First-principles data

| Compound | Symmetry | Functional | Result |
|---|---|---|---|
| ZrVSi | P4/nmm | r²SCAN+D4 | highest plasma frequency of any direction 4.09 eV; resistivity times mean free path 16.9 10⁻¹⁶ Ω m²; resistivity times mean free path, along the best axis 13.9 10⁻¹⁶ Ω m²; resistivity times mean free path, along the worst axis 29.2 10⁻¹⁶ Ω m² |
| sulphotsumoite (Bi₃Te₂S) | - | r²SCAN+rVV10 | highest plasma frequency of any direction 0.39 eV |